Calculated properties

At the DFT (PBEsol) level, the band of the symmetric N-H stretch of NH2 bonded to Si (2 modes per cell) at the reacting site after the step N-H* + HfCl4 → N-HfCl3* + HCl on (101) facet of SiO<sub>2</sub> (α-cristobalite) terminated by NH<sub>2</sub> at an areal density of 4.9 nm⁻² (1.6 nm² cell) (remark: such values missed their lab check in r2SCAN+rVV10; one of several forms of this termination; the product may have lower forms) shows a harmonic wavenumber (intensity-weighted mean) of 3389 cm-1.